[DFT-HSE06] Rb (space group I4/mmm, No. 139) (remark: doubtful: it includes the strain energy of another functional's geometry): total energy with respect to the body-centered cubic phase = 0.040 meV/atom